Compound & Case & Method & Remark & Energy of the separated products relative to the separated reactants [eV] \\
\hline
a-HfO2 with a surface OH coverage of 6.7 per nm² & reaction O-H* + HfCl4 → O-HfCl3* + HCl at a full inhibitor layer of 1,2,4-triazole (bound by triazole + OH* → C2H2N3* + H2O; 4.2 per nm²), cell footprint 1.19 nm² & optB88-vdW//r2SCAN+rVV10 & not checked against measurements; one patch of a glass that a learned potential made & 0.91 \\